crystal  symmetry  system  functional  result  lab value
Nb2Se  C2/m  -  r2SCAN meta-GGA  density 7.15 g/cm³; decomposition energy (negative if stable) 23 meV atom⁻¹; atomization energy per atom 5.73 eV atom⁻¹; N(EF) 0.59 per eV per atom  -
CsSc13In12Hf5Se36  P2/m, monoclinic  -  r2SCAN+rVV10  density 5.26 g/cm³; decomposition energy (negative if stable) 37 meV atom⁻¹; atomization energy per atom 4.68 eV atom⁻¹  -
As2Te2S  R-3m  -  optB86b-vdW  density 5.69 g/cm³; decomposition energy (negative if stable) -7 meV atom⁻¹  -
Sc6Nb3C8  P-1  -  r2SCAN meta-GGA  density 4.92 g/cm³; decomposition energy (negative if stable) 16 meV atom⁻¹; atomization energy per atom 6.84 eV atom⁻¹; N(EF) 0.15 per eV per atom  -
Cs2Ta2Te3S3  C2, monoclinic  -  r2SCAN+rVV10  density 5.68 g/cm³; decomposition energy (negative if stable) 38 meV atom⁻¹; atomization energy per atom 4.58 eV atom⁻¹  -
Ba2CaCu2Si2  Immm, orthorhombic  -  r2SCAN+rVV10  density 4.44 g/cm³; decomposition energy (negative if stable) 98 meV atom⁻¹; atomization energy per atom 3.82 eV atom⁻¹; N(EF) 0.46 per eV per atom  -
Ba3Cr2S6  R-3c, rhombohedral  -  r2SCAN meta-GGA  density 4.48 g/cm³; atomization energy per atom 4.60 eV atom⁻¹  -
Ge4TeSe3  Pmn21, orthorhombic  -  r2SCAN+rVV10  density 5.62 g/cm³; decomposition energy (negative if stable) 70 meV atom⁻¹; atomization energy per atom 3.48 eV atom⁻¹  -
HfNbO4  P-1, triclinic  -  SCAN  density 8.26 g/cm³  -
Cu2SiTe3  Cc, monoclinic  -  r2SCAN+rVV10  density 5.82 g/cm³; decomposition energy (negative if stable) 21 meV atom⁻¹; atomization energy per atom 3.52 eV atom⁻¹  Cu2SiTe3 (cubic or tetragonal): density = 5.47 g/cm³ (300 K)
Ca2Y3Ge3  P63/mcm  -  DFT (PBEsol)  density 4.69 g/cm³; decomposition energy (negative if stable) 41 meV atom⁻¹; N(EF) 0.35 per eV per atom  -
Mn2InN  P4/nmm, tetragonal  -  r2SCAN meta-GGA  density 6.91 g/cm³; decomposition energy (negative if stable) 71 meV atom⁻¹; atomization energy per atom 3.73 eV atom⁻¹; N(EF) 0.52 per eV per atom  -
Co2PdPt  P4/mmm  -  r2SCAN meta-GGA  density 13.04 g/cm³; decomposition energy (negative if stable) 42 meV atom⁻¹; atomization energy per atom 4.84 eV atom⁻¹; N(EF) 0.68 per eV per atom  -
RuSi  Cmcm  -  r2SCAN meta-GGA  density 8.20 g/cm³; decomposition energy (negative if stable) 158 meV atom⁻¹; atomization energy per atom 5.98 eV atom⁻¹; N(EF) 0.20 per eV per atom  RuSi (cubic): density = 8.246 g/cm³
Sr8MgV3O16  C2/m, monoclinic  -  r2SCAN+U  density 5.07 g/cm³; decomposition energy (negative if stable) 39 meV atom⁻¹  -
HfNb3Se2  C2/m  -  r2SCAN+rVV10  density 8.87 g/cm³; decomposition energy (negative if stable) 38 meV atom⁻¹; atomization energy per atom 6.14 eV atom⁻¹; N(EF) 0.51 per eV per atom  -
La3Nb4C7  Immm, orthorhombic  no spin  r2SCAN meta-GGA  density 6.63 g/cm³; atomization energy per atom 6.92 eV atom⁻¹; N(EF) 0.209 per eV per atom  -
LiYGaPN4  I-4  -  r2SCAN meta-GGA  density 4.81 g/cm³; decomposition energy (negative if stable) 38 meV atom⁻¹; atomization energy per atom 4.97 eV atom⁻¹  -
BiHgO2Cl  P21/m, monoclinic  -  r2SCAN+D4  density 8.13 g/cm³  -
Ta2Ag2Al2C  R-3m, rhombohedral  -  r2SCAN meta-GGA  density 9.77 g/cm³; decomposition energy (negative if stable) 87 meV atom⁻¹; atomization energy per atom 5.51 eV atom⁻¹; N(EF) 0.26 per eV per atom  -
LuPd2  I4/mmm, tetragonal  -  r2SCAN meta-GGA  density 11.88 g/cm³; atomization energy per atom 5.00 eV atom⁻¹; N(EF) 0.534 per eV per atom  -
Er8Os5Ag3  Pm-3m, cubic  -  r2SCAN meta-GGA  density 13.57 g/cm³; decomposition energy (negative if stable) 52 meV atom⁻¹; N(EF) 0.31 per eV per atom  -
Zr5Ge3O16  P-4, tetragonal  -  DFT (PBEsol)  density 6.05 g/cm³; decomposition energy (negative if stable) 14 meV atom⁻¹  -
KSnSbO3  P213, cubic  -  r2SCAN meta-GGA  density 3.87 g/cm³; decomposition energy (negative if stable) 167 meV atom⁻¹; atomization energy per atom 3.96 eV atom⁻¹  -